Simulation summary

bare W(110), HfCl4 adsorbed on a full inhibitor layer of pinacolborane (bound by HBpin → BC6H12O2* + ½ H2; 2.7 per nm²), less one molecule per cell,, 1.48 nm² cell, gas at 10 Pa; transition-state theory on r2SCAN+rVV10 (remark: not checked against measurements; the inhibitors move aside, over an unknown barrier; with estimated vibrations); log10 θeq of the intact molecule at 250 °C, neglecting reactions: 0.0